Computed values

At the r2SCAN level, a freestanding 0.59 nm thick membrane with (001) surface orientation, made of tetragonal niobium arsenide [I41md] (4 atomic layers thick, inequivalent surfaces, Nb-terminated top covered by an ordered nitrogen overlayer at 8.3 atoms nm⁻², T = 300 K, current ∥ the more conductive in-plane ⟨100⟩ axis) (remark: not checked against measurements; for the clean film: magnetic here, unlike the bulk, perhaps spuriously) shows a ratio to the clean film's ballistic conductance (along the same crystal direction) of 2.22.

According to PBEsol on HSE06 geometries, N on O's site in monoclinic ZrO2 [P21/c] (charge 0, spin 1/2, on the O site with 3 Zr at a mean 2.09 Å, about C1 symmetry, nucleus: Zr with 6 O at 2.05 to 2.27 Å and 1 N at 2.12 Å, 2.12 Å from the atom with the most spin) (remark: this charge is never the stable one) has a quadrupole coupling eQVzz/h of ⁹¹Zr of 26.0 MHz and a net spin on the atom (in its Voronoi cell) of -0.003 electrons.

At the PBE0-D3(BJ)//ωB97X-D3(BJ) level, the gas-phase dissociative electron attachment e⁻ + MgH(OiPr) → Mg(OiPr) + H⁻ (remark: not checked against measurements) shows a thermochemical threshold energy at 0 K of 2.18 eV.

According to r2SCAN, Mg at the Σ13 (431)[-111] symmetric tilt grain boundary in bcc Mo (most stable site, one solute atom per 1.01 nm²) has a shortest Mg-Mo distance from the solute of 2.79 Å, a Bader charge of the Mg solute of 1.56 e and a Voronoi volume of the Mg solute of 18.7 Å³.

At the HSE06 ΔSCF on r²SCAN+rVV10 geometries level, a C atom (in C12H33HfN4; bonded to 2 H, N and C; C-N 1.48 Å, C-C 1.51 Å) of reacted Hf(NEtMe)4 (turned into C12H33HfN4 (with H from the slab, on O)) on OH/H-terminated Si(100)-(2×1) (one of each per dimer, all OH on the same side of the dimer row) (surface coverage 0.42 nm⁻²) (remark: its lab check passed, but had no case like this; other products may be lower) shows a core-level C 1s binding energy (from the vacuum level of the adsorbate-free surface, calibrated to one measured line) of 290.67 eV.

At the transition-state theory on RPBE//r²SCAN+rVV10 level, the reaction O-AlMe2* + H2O + H2O → O-AlMe(OH)* + CH4 + H2O (co-reactant's ligand exchange; following O-H* + AlMe3 → O-AlMe2* + CH4; the grafted Al is bonded to one O and one OH of the surface) on α-cristobalite SiO2(101) with 4.9 single silanols per nm² (1.63 nm² cell) (remark: r2SCAN+rVV10 missed its lab check on barriers; other bonds change too) shows a log10 of the rate constant of crossing the barrier in s⁻¹ (from the adsorbed state, 100 °C) of 8.8, a log10 of the rate constant of crossing the barrier in s⁻¹ (from the adsorbed state, 200 °C) of 9.7, a log10 of the rate constant of crossing the barrier in s⁻¹ (from the adsorbed state, 300 °C) of 10.3 and a log10 of the rate constant of crossing the barrier in s⁻¹ (from the adsorbed state, 400 °C) of 10.7.

According to PBE0-D3(BJ), the gas-phase reaction GaCl2(NHEt) → GaHCl2 + HN=CHMe (remark: not checked against measurements) has a reaction enthalpy at 298 K of 132.4 kJ/mol and a reaction entropy at 298 K and 1 bar of 158 J/(mol K).

According to r²SCAN+rVV10//rev-vdW-DF2, cyclo[CH(SiH2)CHCHCHCH] on Ru/Si-terminated CsCl-type RuSi(110) (remark: the same calculation in rev-vdW-DF2 missed its lab check) has a formation energy (against SiH4(g), CH4(g) and H2(g)) of 4.31 eV.